* PtRhV<sub>2</sub> in P4/mmm: GGA-PBEsol bulk modulus 265 GPa
* NiMnSe<sub>2</sub>O<sub>8</sub> in P-3m1: HSE12s (remark: not the ground state) bulk modulus 95 GPa
* Ca4CdPb2 in R-3m: GGA-PBEsol bulk modulus 33 GPa
* AlLa<sub>4</sub>SiNO<sub>8</sub> in P2<sub>1</sub>/c: HSE06 hybrid DFT bulk modulus 121 GPa
* FeNb<sub>8</sub> in I4/mmm: PET-OMat-S (machine-learned potential) bulk modulus 179 GPa
* monoclinic AuCrS2 (gold chromium sulfide) in P2/c, #13: GGA-PBEsol (remark: not the ground state) bulk modulus 91 GPa
* RuHfCl<sub>6</sub> in P-31m: r2SCAN+rVV10 bulk modulus 19 GPa
* Ge<sub>3</sub>SeTe<sub>2</sub> in P3m1: r2SCAN meta-GGA bulk modulus 33 GPa
* BaCa2Sn in Cmcm: AM05 bulk modulus 25 GPa
* NiSrSeO<sub>6</sub> in P312: MACE-MPA-0+D3(BJ) (machine-learned potential) bulk modulus 111 GPa
* rock-salt GaP in Fm-3m: MACE-MPA-0 (machine-learned potential) bulk modulus 92 GPa [lab value: GaP (F-43m): bulk modulus = 89.3 GPa]
* Be2SnSiP4 in I-4: PET-OMAD-S (machine-learned potential) bulk modulus 83 GPa
* Sc4Ir3 in R-3m: PET-OMat-S (machine-learned potential) bulk modulus 127 GPa
* Cr<sub>5</sub>Si in P-3m1: MACE-MPA-0 (machine-learned potential) bulk modulus 209 GPa
* Ti<sub>2</sub>Ta in Fd-3m: MACE-MPA-0 (machine-learned potential) bulk modulus 109 GPa
* Sn<sub>4</sub>Rh<sub>5</sub>CoY<sub>4</sub> in Pm: PET-OMat-S (machine-learned potential) bulk modulus 107 GPa
* Ca<sub>3</sub>AsBrCl<sub>2</sub> in P4/mmm: HSE06 hybrid DFT bulk modulus 39 GPa
* Sn<sub>2</sub>Ta in P6<sub>2</sub>22: r2SCAN meta-GGA bulk modulus 128 GPa
* cubic Bi3AlO (bismuth aluminum oxide) in Pm-3m, #221: MACE-MPA-0 (machine-learned potential) bulk modulus 73 GPa
* tungsten carbide in Fm-3m: GGA-PBEsol bulk modulus 392 GPa [lab value: WC (WC-type (Bh), P-6m2): bulk modulus = 384 GPa (given as compressive modulus)]
* GaCuCl<sub>3</sub>Br in P1: r2SCAN meta-GGA bulk modulus 11 GPa
* SnFeLa<sub>2</sub> in Pnma: MACE-MPA-0 (machine-learned potential) (remark: doubtful: it relaxed to a cell whose proportions differ from the given one's by over 8%) bulk modulus 41 GPa
* Ga<sub>2</sub>CuTe<sub>4</sub> in P-42m: PET-MAD-S 1.6 (machine-learned potential) bulk modulus 37 GPa
* CsTlHg2Sb2 in P-3m1: MACE-MPA-0 (machine-learned potential) bulk modulus 20 GPa